Task: estimate the r2SCAN with spin–orbit coupling result for holes in Zn₂TeSe (Cm, no. 8).
Answer: maximum power factor per unit relaxation time (PF/τ) at room temperature 5.7 ×10¹⁰ W/(m K² s), maximum power factor per unit relaxation time (PF/τ) at 600 K 19 ×10¹⁰ W/(m K² s) and maximum power factor per unit relaxation time (PF/τ) at 900 K 33 ×10¹⁰ W/(m K² s)

Q: What does DFT-r2SCAN give for Al₂SrO₄ (C2, no. 5)?
A: The Froehlich coupling parameter of the electron polaron is 3.22, the Eb (electron polaron) is 158 meV, the polaronic electron mass is 0.87 m_e and the average energy of the polar longitudinal-optic modes is 47 meV.